{"compound": "single manganese adatom at an A-type step, with its square microfacet, on Mg(0001)", "method": "r2SCAN+rVV10", "remark": "this method missed its lab check on metal adatoms; one such structure, met by chance", "adsorption energy vs. the gas-phase atom in the incorporated or restructured geometry [eV]": -2.492}
{"compound": "aqueous oxidation of the Si-Si bond of SiF3-SiH2BH3⁻ (a cluster model of boron-doped silicon) by HO2⁻", "system": "explicit solvation by 3 extra waters, 1 molar etchant, oxidation in more than one elementary step", "method": "LC-ωPBE-D3(BJ)/SMD//B3LYP-D4", "remark": "this method missed its lab check; no saddle was found, so a constrained structure stands in for it; continuum solvation is poor at so high a charge", "ΔG_TS1 relative to the sum of the isolated reactants (Si–O bond making, T = 25 °C) [kJ mol⁻¹]": 30.7}
{"compound": "HCO adsorbed on a (111) iridium surface already carrying 1.9 ethylcyclopentadienyl ligands per square nanometer", "system": "simulation cell of 1.61 nm² in the surface plane", "method": "rev-vdW-DF2", "remark": "this method missed its lab check on clean surfaces; the clean surface's cell may differ in width", "ΔE_ads relative to the clean surface (positive = weaker adsorption) [eV]": 0.11}
{"compound": "tetragonal-phase (P4mm) BaTiO3 (001) capacitor with a SrO-ended SrRuO3(001) lower electrode and an Al(001) upper electrode, shorted", "system": "17 cation planes ending in TiO2, cubic perovskite SrRuO3 and fcc Al electrodes coherently matched to the film, abrupt single-domain model, P pointing from the top interface toward the bottom after self-switching from the opposite polarity", "method": "r2SCAN+rVV10", "remark": "not checked against measurements", "average out-of-plane polar off-centering of cations relative to anions in the bulk [Å]": 0.14}
{"compound": "InAs", "space_group": "F-43m, No. 216", "system": "shear plane (111), shear direction [1-10], remaining stresses zero", "method": "r2SCAN", "remark": "not checked against measurements", "critical engineering shear strain at the stress peak [%]": 31.5}
{"compound": "the reaction Rh(acac)(cod)* → Rh(cod)* + acac* on Rh(111) precovered with 2.5 CH3 per nm²", "system": "1.57 nm² cell, acac: acetylacetonate, cod: 1,5-cyclooctadiene", "method": "r2SCAN+rVV10//rev-vdW-DF2", "remark": "the same calculation in rev-vdW-DF2 missed its lab check on clean surfaces' barriers; the layer rearranges into a higher form than its reference, and a lower one may exist; the search may have missed a lower arrangement of the layer; DFT didn't follow the whole path; the slab's lower magnetic state isn't used; the clean surface's value is doubtful", "change in transition-state energy from the clean surface, with both energies relative to the gas [eV]": 0.52}
{"compound": "ZrB2", "space_group": "P6/mmm, No. 191", "system": "bound Cl–vacancy pair, with the vacancy on the B site,, Cl coordinated by 3 B and 6 Zr", "method": "r2SCAN", "net Bader charge of chlorine [e]": -1.03, "Cl Bader volume [Å3]": 14.4}
{"compound": "a shorted capacitor of polar (Pca21) Hf0.5Zr0.5O2 (001) between Mo(110) electrodes", "system": "8 cation planes thick, ordered alloy, bcc Mo strained to fit the film, abrupt single-domain model, polarization counted from cubic fluorite, with Mo in place of all the outermost cations and 1 O added for each outermost cation at its top interface", "method": "PBEsol on r2SCAN+rVV10 geometries", "remark": "not checked against measurements; sensitive to spin; such voltages were far off in lab checks, mostly with the wrong sign", "built-in potential difference at zero D field (electron SBH, top minus bottom) [V]": 0.96}
{"compound": "theta-Al2O3", "space_group": "C2/m, No. 12", "system": "Al-site Hf, charge 0, spin 1/2, on the Al site with 6 O at a mean 1.93 Å, about Cs symmetry, nucleus: Al with 6 O at 1.84 to 2.00 Å, 4.39 Å from the atom with the most spin", "method": "r2SCAN on HSE06 geometries", "net spin within the atom's Voronoi cell [electrons]": 0.008}
{"compound": "F interface diffusion at the Mo(110) ∥ TiN(111) CSL interface (Ti termination)", "system": "14:13 heterointerface supercell, azimuthal angle 0.8°, misfit strain of 0.2% and -2.7% accommodated in TiN", "method": "r2SCAN", "remark": "this method missed its lab check; an idealized interface", "Em of interstitial F along [-111] [eV]": 1.39, "Em of interstitial F along [1-12] [eV]": 1.39}
{"compound": "pre-reaction complex of the gas-phase protolysis ReCl5 + N2H4 → Re(NH2NH)Cl4 + HCl", "system": "total spin 1", "method": "PBE0-D3(BJ)//ωB97X-D3(BJ) (ωB97X-V for some structures)", "remark": "not checked against measurements; strong spin-orbit coupling is left out", "enthalpy change from the free reactants at 298 K [kJ mol⁻¹]": -128.1}
{"compound": "β-Si3N4(0001) with 6.0 NH2 and 6.0 NH per nm²", "system": "band of the rock of NH2 bonded to Si (one mode per cell) at the reacting site after the step N-HfCl2(NH2)* + NH3 → N-HfCl(NH2)2* + HCl (earlier: HfCl4 binds at N-H and loses Cl as HCl, then NH3 replaces the grafted group's Cl with NH2, releasing HCl), 1.5 nm² cell", "method": "PBEsol", "remark": "not checked against measurements; the product may have lower forms; less sure, as it couples to atoms that were held", "IR band intensity per simulation cell (electric field along the surface normal) [km/mol]": 0.4}
{"compound": "dissociative attachment process e + TiCl3(NCO) → Cl⁻ + TiCl2(NCO) in the gas phase", "method": "CCSD(T)//ωB97X-D3(BJ)", "remark": "not checked against measurements; some of this molecule's thresholds have a large triples correction", "thermochemical reaction threshold ΔE(0 K) [eV]": 0.49}
{"compound": "hexagonal La2O3", "space_group": "P-3m1, No. 164", "system": "O-site C, μ_tot(q = -1) = 1 μB, μ_tot(q = -2) = 0 μB", "method": "HSE06", "remark": "such energies were too low in their lab check", "Eem for electron capture at q = -1 (vertical, if radiative) [eV]": 0.89, "E_opt (vertical), electron photoionization to the conduction band from charge -2 [eV]": 2.35}
{"compound": "Al(Me-amd)(C2H5)* on Al-terminated NiAl(100)", "system": "Me-amd: N,N'-dimethylacetamidinate", "method": "optB88-vdW//rev-vdW-DF2", "remark": "the same calculation in rev-vdW-DF2 missed its lab check", "ΔE_form (ref. Al(s), CH4(g), NH3(g), H2(g)) [eV]": 1.51}
{"compound": "Al2SbAs", "space_group": "P-4m2, No. 115", "system": "F interstitial, ordered alloy, elemental reference states for all atomic chemical potentials", "method": "HSE06", "remark": "not converged with the cell's size; a lower state may be missing; not checked against measurements", "E_f(q = 0, EF = E_VBM) [eV]": -2.70}